First-principles data

- SrReO$_3$ in Pm-3m: HSE06 formation energy per atom -2.14 eV atom⁻¹